Simulation summary

Formula  Symmetry  Theory  net magnetization [μB per atom]
Ga3 Se4  Fd-3m  r2SCAN  0.0